First-principles data

tetragonal Al4Ti2Zr [I4/mmm] | r2SCAN | reflectance at 450 nm 44 % | reflectance at 550 nm 52 % | reflectance at 633 nm 51 % | reflectance at 650 nm 51 %